Simulation summary

Calculations on PdV8 (I4/mmm) (pressure: 3 GPa) with TM yield a theoretical bandgap energy of 0.0 eV.

With HLE16, we obtain for Zn2CdSe3 (Imm2) (pressure: 4 GPa) a theoretical bandgap energy of 2.4 eV.

Calculations on MgCaRb2F6 (Fm-3m) with M11-L yield a theoretical bandgap energy of 7.6 eV.

Calculations on AlNi2Lu2 (Immm) with r²SCAN-L yield a theoretical bandgap energy of 0.0 eV.

Calculations on IrC (P63/mmc) (lattice parameters set to IrB values) with HSE yield a theoretical bandgap energy of 0.0 eV.

With PBEsol+DMFT, we obtain for CrMoIr8 (P4/m) a theoretical bandgap energy of 0.0 eV.

Calculations on Al4GaN5 (Imm2) with HSE yield a theoretical bandgap energy of 4.4 eV.

With HSE, we obtain for BiLaCs2Se4 (P2/m) a theoretical bandgap energy of 2.3 eV.

Calculations on In3AuPd2 (P-3m1) with HSE12s yield a theoretical bandgap energy of 0.0 eV.

With r²SCAN+rVV10, we obtain for Au2Pt4CdMg5 (I4/mmm) a theoretical bandgap energy of 0.0 eV.

Calculations on BaAg2Se2 (I41/amd) with Hartree-Fock yield a theoretical bandgap energy of 8.4 eV.

With WC, we obtain for ScCuNiSn (F-43m) a theoretical bandgap energy of 0.0 eV.

With GW (G0W0 from HSE06), we obtain for Al2CS (I-42d) a theoretical bandgap energy of 2.8 eV.

With GGA-PBEsol, we obtain for Cu2SiS3 (Imm2) a theoretical bandgap energy of 0.2 eV. As measured, Cu2SiS3 (phase not stated) has a band gap of 2.56 eV.

With HISS, we obtain for SrAuAs (P-6m2) (on the lattice of SrAuP) a theoretical bandgap energy of 0.0 eV.

With GGA-PBEsol, we obtain for Al2GaP2As (P3m1) (pressure: 1 GPa) a theoretical bandgap energy of 1.2 eV.

With HSE, we obtain for ZrSc2N3 (Immm) ([010] axis strained uniaxially by -1.5%) a theoretical bandgap energy of 0.0 eV.

Calculations on AlAg2Eu2 (Immm) with GGA-PBEsol yield a theoretical bandgap energy of 0.0 eV.

With evGW0@PBEsol, we obtain for BaCa3BiTe2Br (Immm) a theoretical bandgap energy of 1.5 eV.

Calculations on AgCu3Ni (Cm) with LDA yield a theoretical bandgap energy of 0.0 eV.

Calculations on PbSn5Se6 (C2/m) (+1.2% shear strain between [001] and [010]) with r²SCAN+rVV10 yield a theoretical bandgap energy of 0.0 eV.

Calculations on MgAsSe3 (R-3) with r²SCAN+D3(BJ) yield a theoretical bandgap energy of 1.8 eV.

Calculations on SrS2O6 (R3) with LDA yield a theoretical bandgap energy of 5.4 eV.

With GW (G0W0 from PBEsol), we obtain for Sn2O3 (C2/m) (biaxial ε_∥ = +2%, (001) plane) a theoretical bandgap energy of 2.3 eV.